DFT results

According to r2SCAN+D3(BJ), VAgBeO₄ (space group I4̄) (remark: doubtful) has a reciprocal of the direction-averaged inverse hole effective mass of 2.558 m_0. At the LDA level, ordered SrBr₀.₅Cl₁.₅ (space group P4̄m2) shows a reciprocal of the direction-averaged inverse hole effective mass of 0.943 m_0, a G_VRH of 14.48 GPa, a Hill Young's modulus EH of 39.03 GPa, a Γ-point frequency of the computational cell's topmost phonon branch of 198.3 cm-1, a mixing energy relative to SrCl₂ and SrBr₂ in the Fm3̄m structure of 12.16 meV per atom and a Hill-averaged Poisson ratio of 0.347. According to LDA, Al₂GaIn₃P₂As₄ (space group P1) has a reciprocal of the direction-averaged inverse hole effective mass of 0.139 m_0 and a mixing energy relative to Ga₂AlPAs₂ and In₂AlPAs₂ in the Cm structure of 4.104 meV per atom. According to r2SCAN+D4, Ga₂CaSiPN₃ (space group Cm) has a reciprocal of the direction-averaged inverse hole effective mass of 1.429 m_0. According to optB88-vdW, ordered Mg₀.₅Cd₀.₅S₀.₇₅Se₀.₂₅ (space group Cm) has a reciprocal of the direction-averaged inverse hole effective mass of 0.556 m_0. According to HLE17, In₂Ba₃As₂P₂ (space group C2) has a reciprocal of the direction-averaged inverse hole effective mass of 0.495 m_0. According to GGA-PBEsol, BiInS₃ (space group Pnma) has a reciprocal of the direction-averaged inverse hole effective mass of 0.753 m_0, a G_VRH of 16.88 GPa, a Hill Young's modulus EH of 44.50 GPa, a Γ-point frequency of the computational cell's topmost phonon branch of 313.1 cm-1, a Hill-averaged Poisson ratio of 0.319 and an aggregate compressional wave velocity VP of 3.274 km/s. According to GGA-PBEsol, Sc2In2GaN5 (space group R-3m) (remark: doubtful) has a reciprocal of the direction-averaged inverse hole effective mass of 0.650 m_0. According to r²SCAN, CaMg₂AsBi (space group P3m1) has a reciprocal of the direction-averaged inverse hole effective mass of 0.227 m_0. According to WC, SnRbSb (space group R3m) (remark: doubtful: the gap is so narrow that the bands may be inverted) has a reciprocal of the direction-averaged inverse hole effective mass of 0.199 m_0. According to r²SCAN, AlGa2SbO7 (space group Cm) has a reciprocal of the direction-averaged inverse hole effective mass of 3.541 m_0. At the HLE17 level, ordered Mg₀.₂₅Cd₀.₂₅Zn₀.₅S (space group P4̄2m) shows a reciprocal of the direction-averaged inverse hole effective mass of 0.597 m_0. According to optB88-vdW, Ca₂SrSe₃ (space group P3̄m1) has a reciprocal of the direction-averaged inverse hole effective mass of 0.409 m_0. According to HSE12s+SOC, Al₅As₃Se₃ (space group Pmm2) has a reciprocal of the direction-averaged inverse hole effective mass of 0.902 m_0. According to BEEF-vdW, Zn₂OS (space group I4̄2d) has a reciprocal of the direction-averaged inverse hole effective mass of 0.439 m_0. According to mTASK, InSc₂YN₄ (space group P4̄2m) (remark: doubtful) has a reciprocal of the direction-averaged inverse hole effective mass of 2.777 m_0. According to r2SCAN+rVV10, NiSrSO₆ (space group P312) has a reciprocal of the direction-averaged inverse hole effective mass of 2.456 m_0. According to AM05, HfCaSe₃ (space group P1̄) has a reciprocal of the direction-averaged inverse hole effective mass of 0.328 m_0. According to GGA-PBEsol, MgBa₂P₂ (space group Cmc2₁) has a reciprocal of the direction-averaged inverse hole effective mass of 0.488 m_0, a G_VRH of 24.68 GPa, a Hill Young's modulus EH of 61.69 GPa, a Hill-averaged Poisson ratio of 0.250 and an aggregate compressional wave velocity VP of 4.264 km/s. At the r²SCAN level, Ga₆NP₅ (space group Pmm2) shows a reciprocal of the direction-averaged inverse hole effective mass of 0.318 m_0. At the r²SCAN level, ordered Zn₀.₇₅Cd₀.₂₅S₀.₂₅Te₀.₇₅ (space group Cm) shows a reciprocal of the direction-averaged inverse hole effective mass of 0.263 m_0, a Γ-point frequency of the computational cell's topmost phonon branch of 280.7 cm-1 and a mixing energy relative to Zn₄STe₃ and Cd₄STe₃ in the I4̄2m structure of 6.653 meV per atom. According to LDA, Pb7S5Se2 (space group R-3m) (remark: doubtful: the gap is so narrow that the bands may be inverted) has a reciprocal of the direction-averaged inverse hole effective mass of 0.110 m_0. According to r²SCAN, ordered Mg₂Si₀.₅Ge₀.₅O₄ (space group F4̄3m) has a reciprocal of the direction-averaged inverse hole effective mass of 2.122 m_0, a Γ-point frequency of the computational cell's topmost phonon branch of 804.8 cm-1 and a mixing energy relative to Mg₂SiO₄ and Mg₂GeO₄ in the Fd3̄m structure of 4.928 meV per atom. According to mBJ, ordered AlSb₀.₅As₀.₅ (space group P4̄m2) (1 + 1 superlattice) has a reciprocal of the direction-averaged inverse hole effective mass of 0.261 m_0. At the WC level, AuScF₄ (space group P4/mmm) (remark: doubtful) shows a reciprocal of the direction-averaged inverse hole effective mass of 3.835 m_0. At the AK13 level, TaAl₂LiO₆ (space group Pnnm) shows a reciprocal of the direction-averaged inverse hole effective mass of 1.950 m_0. According to r2SCAN+D3(BJ), BaCuAuF6 (space group C2) has a reciprocal of the direction-averaged inverse hole effective mass of 1.806 m_0 and a max. atomic spin moment ms of 0.671 Bohr magnetons. At the GGA-PBEsol level, Al₃NPAs (space group Imm2) (remark: doubtful) shows a reciprocal of the direction-averaged inverse hole effective mass of 0.316 m_0. At the GGA-PBEsol level, SnPbS₃ (space group C2/m) (remark: doubtful: the gap is so narrow that the bands may be inverted) shows a reciprocal of the direction-averaged inverse hole effective mass of 0.569 m_0. At the r²SCAN level, K4AgCl5 (space group R-3m) shows a reciprocal of the direction-averaged inverse hole effective mass of 2.488 m_0. According to r2SCAN+SOC, ordered Ga₀.₅Al₀.₅P₀.₇₅Sb₀.₂₅ (space group Cmm2) has a reciprocal of the direction-averaged inverse hole effective mass of 0.248 m_0. At the GGA-PBEsol level, ordered Al₀.₄In₀.₂Ga₀.₄As (space group Cm) shows a reciprocal of the direction-averaged inverse hole effective mass of 0.130 m_0, a G_VRH of 37.63 GPa, a Hill Young's modulus EH of 95.14 GPa, a Γ-point frequency of the computational cell's topmost phonon branch of 355.0 cm-1, a mixing energy relative to Al₃Ga₂As₅ and In₃Ga₂As₅ in the Imm2 structure of 3.475 meV per atom and a Hill-averaged Poisson ratio of 0.264.